First-principles data

We ran r2SCAN+rVV10 on a full inhibitor layer of phenol (bound by phenol + OH* → C6H5O* + H2O) on OH-terminated amorphous Al₂O₃ (7.2 OH nm⁻²) (1.11 nm² supercell, coverage of 3.6 molecules/nm²) (remark: one patch of a glass that a learned potential made; the slab has a lower form) and found that its diameter of the widest opening once the most weakly held molecule is removed is 3.8 Å, its fraction of the surface covered by the molecules' van der Waals spheres is 0.92, its diameter of the widest opening is 1.3 Å and its mean height of the molecules' top atoms above the surface is 3.8 Å. When a full inhibitor layer of acetic acid (bound by AcOH + OH* → C2H3O2* + H2O) on amorphous HfO2 with 6.7 OH per nm² (1.19 nm² cell, 6.7 molecules per nm²) is calculated with r2SCAN+rVV10 (remark: one patch of a glass that a learned potential made), the diameter of the widest opening once the most weakly held molecule is removed is 1.4 Å, the fraction of the surface covered by the molecules' van der Waals spheres is 0.95, the diameter of the widest opening is 0.8 Å and the mean height of the molecules' top atoms above the surface is 2.2 Å. We ran r2SCAN+rVV10 on a full inhibitor layer of 1,3-dimethylimidazol-2-ylidene (bound by IMe → C5H7N2* + ½ H2) on bare W(110) (1.48 nm² cell, 3.4 molecules per nm²) (remark: the full layer is bonded otherwise than a lone molecule) and found that its diameter of the widest opening once the most weakly held molecule is removed is 4.3 Å, its fraction of the surface covered by the molecules' van der Waals spheres is 0.92, its diameter of the widest opening is 1.5 Å and its mean height of the molecules' top atoms above the surface is 5.3 Å. We ran r2SCAN+rVV10 on a full inhibitor layer of imidazole (bound by imidazole → C3H3N2* + ½ H2) on clean TiN(100) (1.78 nm² supercell, coverage of 3.9 molecules/nm²) and found that its diameter of the widest opening once the most weakly held molecule is removed is 4.9 Å, its fraction of the surface covered by the molecules' van der Waals spheres is 0.88, its diameter of the widest opening is 1.6 Å and its mean height of the molecules' top atoms above the surface is 3.8 Å. We ran r2SCAN+rVV10 on a full inhibitor layer of ethanol (bound by EtOH + OH* → C2H5O* + H2O) on amorphous SiO2 with 4.1 OH per nm² (1.45 nm² cell, 3.4 molecules per nm²) (remark: one patch of a glass that a learned potential made; the slab has a lower form; this layer may not form) and found that its diameter of the widest opening once the most weakly held molecule is removed is 4.8 Å, its fraction of the surface covered by the molecules' van der Waals spheres is 0.62, its diameter of the widest opening is 4.2 Å and its mean height of the molecules' top atoms above the surface is 2.1 Å. When a full inhibitor layer of acetic acid (bound by AcOH + H* → C2H3O2* + H2) on Si(100) (2×1) reconstructed surface with every dimer atom capped by one H (1.18 nm² supercell, coverage of 6.8 molecules/nm²) is calculated with r2SCAN+rVV10 (remark: this layer may not form), the diameter of the widest opening once the most weakly held molecule is removed is 2.6 Å, the fraction of the surface covered by the molecules' van der Waals spheres is 0.98, the diameter of the widest opening is 0.3 Å and the mean height of the molecules' top atoms above the surface is 4.3 Å. We ran r2SCAN+rVV10 on a full inhibitor layer of methanesulfonic acid (bound by MeSO3H → CH3SO3* + ½ H2) on clean copper (111) surface (1.48 nm² supercell, coverage of 5.4 molecules/nm²) and found that its diameter of the widest opening once the most weakly held molecule is removed is 2.4 Å, its fraction of the surface covered by the molecules' van der Waals spheres is 0.98, its diameter of the widest opening is 0.8 Å and its mean height of the molecules' top atoms above the surface is 4.7 Å. We ran r2SCAN+rVV10 on a full inhibitor layer of 3-hexyne (bound by hexyne + H* → C6H11*) on Cu₂O(100) with a bridging OH density of 5.6 nm⁻², as a model of the native oxide on Cu (1.43 nm² supercell, coverage of 2.8 molecules/nm²) (remark: this layer may not form) and found that its diameter of the widest opening once the most weakly held molecule is removed is 5.0 Å, its fraction of the surface covered by the molecules' van der Waals spheres is 0.89, its diameter of the widest opening is 1.8 Å and its mean height of the molecules' top atoms above the surface is 4.5 Å. When a full inhibitor layer of butanethiol (bound by BuSH + OH* → C4H9S* + H2O) on OH-terminated amorphous TiO₂ (4.1 OH nm⁻²) (1.46 nm² supercell, coverage of 2.7 molecules/nm²) is calculated with r2SCAN+rVV10 (remark: one patch of a glass that a learned potential made; the full layer is unfavourable at 200 °C and 100 Pa), the diameter of the widest opening once the most weakly held molecule is removed is 4.2 Å, the fraction of the surface covered by the molecules' van der Waals spheres is 0.84, the diameter of the widest opening is 2.0 Å and the mean height of the molecules' top atoms above the surface is 3.1 Å. We ran r2SCAN+rVV10 on a full inhibitor layer of butanethiol (bound by BuSH → C4H9S* + H*, opening a bond of the surface) on a-Si₃N₄ with 4.3 F/nm² and 4.3 NH/nm² (1.16 nm² supercell, coverage of 1.7 molecules/nm²) (remark: one patch of a glass that a learned potential made; sensitive to the site; the slab has a lower form; this layer may not form) and found that its diameter of the widest opening once the most weakly held molecule is removed is 7.5 Å, its fraction of the surface covered by the molecules' van der Waals spheres is 0.54, its diameter of the widest opening is 4.5 Å and its mean height of the molecules' top atoms above the surface is 4.8 Å. We ran r2SCAN+rVV10 on a full inhibitor layer of pinacolborane (bound by HBpin → BC6H12O2* + ½ H2) on clean molybdenum (110) surface (1.54 nm² supercell, coverage of 2.6 molecules/nm²) (remark: this form may be reached only by further steps) and found that its diameter of the widest opening once the most weakly held molecule is removed is 5.5 Å, its fraction of the surface covered by the molecules' van der Waals spheres is 0.97, its diameter of the widest opening is 0.6 Å and its mean height of the molecules' top atoms above the surface is 5.5 Å. We ran r2SCAN+rVV10 on a full inhibitor layer of aniline (bound by aniline + OH* → C6H6N* + H2O) on OH-terminated amorphous Ta₂O₅ (4.7 OH nm⁻²) (1.27 nm² supercell, coverage of 3.9 molecules/nm²) (remark: one patch of a glass that a learned potential made; the full layer is unfavourable at 200 °C and 100 Pa; the slab has a lower form) and found that its diameter of the widest opening once the most weakly held molecule is removed is 3.0 Å, its fraction of the surface covered by the molecules' van der Waals spheres is 0.93, its diameter of the widest opening is 1.3 Å and its mean height of the molecules' top atoms above the surface is 3.8 Å. We ran r2SCAN+rVV10 on a full inhibitor layer of (dimethylamino)trimethylsilane (bound by SiMe3(NMe2) + H* → SiC3H9* + C2H7N) on hydroxylated rutile SnO2(110), with 4.7 terminal OH and 4.7 bridging OH per nm² (1.29 nm² supercell, coverage of 2.3 molecules/nm²) (remark: this layer may not form) and found that its diameter of the widest opening once the most weakly held molecule is removed is 6.4 Å, its fraction of the surface covered by the molecules' van der Waals spheres is 0.76, its diameter of the widest opening is 1.6 Å and its mean height of the molecules' top atoms above the surface is 3.5 Å. When a full inhibitor layer of diethyl sulfide (bound by Et2S → C2H5S* + C2H5*) on bare Ru(0001) (1.57 nm² cell, 2.5 molecules per nm²) is calculated with r2SCAN+rVV10 (remark: this form may be reached only by further steps), the diameter of the widest opening once the most weakly held molecule is removed is 4.5 Å, the fraction of the surface covered by the molecules' van der Waals spheres is 0.87, the diameter of the widest opening is 1.4 Å and the mean height of the molecules' top atoms above the surface is 5.0 Å. We ran r2SCAN+rVV10 on a full inhibitor layer of aniline (bound by aniline → C6H6N* + H*) on clean RuO₂(110) (1.18 nm² supercell, coverage of 1.7 molecules/nm²) (remark: another form of the layer is likelier) and found that its diameter of the widest opening once the most weakly held molecule is removed is 6.6 Å, its fraction of the surface covered by the molecules' van der Waals spheres is 0.63, its diameter of the widest opening is 4.3 Å and its mean height of the molecules' top atoms above the surface is 3.6 Å. We ran r2SCAN+rVV10 on a full inhibitor layer of acetic acid (bound by AcOH → C2H3O2* + ½ H2) on clean cobalt (0001) surface (1.47 nm² supercell, coverage of 6.8 molecules/nm²) and found that its diameter of the widest opening once the most weakly held molecule is removed is 2.3 Å, its fraction of the surface covered by the molecules' van der Waals spheres is 0.98, its diameter of the widest opening is 0.8 Å and its mean height of the molecules' top atoms above the surface is 4.5 Å.